Simulation summary

LaRhAs (I41md)
functional: r2SCAN meta-GGA
ρ: 7.96 g/cm³
energy relative to competing phases: -4 meV per atom
cohesive energy: 5.36 eV/atom
N(EF): 0.51 per eV per atom

Rb2CuF5 (P4/mmm)
functional: r2SCAN meta-GGA
ρ: 3.74 g/cm³
energy relative to competing phases: -29 meV per atom
cohesive energy: 3.67 eV/atom